First-principles data

[AM05] Nb2TiVS2O6 (space group Amm2): net spin moment = 0.17 μB/atom
[GGA-PBEsol] Sc2Hf5ZrN8 (space group #139): ΔHf = -2.04 eV/atom
[optB88-vdW] Ti3VC3 (space group #63) (remark: doubtful: the average over energy may be far from the value at the Fermi level itself, and can even change the other way): near-Fermi-level density of states (DOS, window half-width ≈ 0.4 eV) = 0.467 states/eV per atom
[HISS] BaIrRhP2 (space group #119), (100) slab, 7.8 Å thick layer: calculated E_gap = 0.00 eV
[r²SCAN+rVV10] GeBi2Te4 (space group #166), K on the Bi site (K_Bi), 1 in every 8 substituted: lattice parameter a = 4.311 Å, unit-cell parameter c = 41.98 Å, avg. dopant–NN distance (6 neighbors) = 3.305 Å, volumetric strain based on volume per atom = -1.054 %
[PET-OMat-S (machine-learned potential)] Co2Ni8Zn (space group C2/m), (100) surface, 18.2 Å film: surface energy per unit area = 2.68 J/m2
[SOGGA] Cr4Al, thin film exposing the (110) face, approximately 9 Å thick, {310} in cubic notation, with vanadium replacing the outermost chromium: E_vac − EF = 3.78 eV
[GGA-PBEsol] Ba2ZnWO6 (space group Fm-3m), neutral O vacancy, 30-atom cell, from the pure elements: energy of formation = 5.45 eV
[GGA-PBEsol] Ba3CaSe4 (space group #123), neutral Ca monovacancy (V_Ca), 32-atom supercell, referenced to the pure elements: energy of formation = 6.18 eV
[HSE] Hägg carbide (Fe5C2), (001) slab, 12.2 Å thick layer (remark: doubtful): E_vac − EF = 4.17 eV
[r²SCAN] Mg3TaIr4 (space group #123), Ni on the Ir site (Ni_Ir), 1 in every 16 substituted: near-Fermi-level density of states (DOS, window half-width ≈ 0.4 eV) = 0.238 states/eV per atom
[HSE] CaFeNiSi2 (space group #119), Zn on the Fe site (Zn_Fe), 1 in every 5 substituted: near-Fermi-level density of states (DOS, window half-width ≈ 0.4 eV) = 0.299 states/eV per atom
[HISS] MgHgS2 (space group Cm), (010) surface, 9.4 Å film (remark: doubtful: it includes the strain energy of another functional's geometry): surface energy per unit area = 0.44 J/m2
[r²SCAN+SOC] ZrPdAg (space group P63/mmc): near-Fermi-level density of states (DOS, window half-width ≈ 0.4 eV) = 0.675 states/eV per atom
[r²SCAN] VO (vanadium monoxide) (space group #129), neutral H interstitial (H_i), periodic cell with 32 atoms (remark: doubtful: the cells may differ in a second way, such as a distortion that only some of them made, so their differences needn't come from the stated change): near-Fermi-level density of states (DOS, window half-width ≈ 0.4 eV) = 0.302 states/eV per atom
[r²SCAN+SOC] Cs2NbClI5 (space group #107): near-Fermi-level density of states (DOS, window half-width ≈ 0.4 eV) = 0.745 states/eV per atom